{"formula": "HfZrO4", "sg": "Pc", "case": "Sr–La defect pair (Sr_Hf–La_Zr), polar orthorhombic phase, alternating Hf/Zr (001) layers, charge state 0, S = 1/2, approximately C1 symmetry", "xc": "DD-PBE0 on HSE06 geometries", "remark": "the defect's images may have set the spin's place", "total hafnium spin population [electrons]": -0.01, "total lanthanum spin population [electrons]": 0.01, "total oxygen spin population [electrons]": 1.03, "total strontium spin population [electrons]": 0.00, "total zirconium spin population [electrons]": -0.03}
{"formula": "monoclinic HfO2", "case": "N–Ta defect pair (N_i–Ta_Hf), spin-1/2 center with charge -3 and roughly C1 symmetry", "xc": "HSE06 hybrid DFT", "total hafnium spin population [electrons]": 0.10, "total nitrogen spin population [electrons]": 0.03, "total oxygen spin population [electrons]": 0.21, "total tantalum spin population [electrons]": 0.66}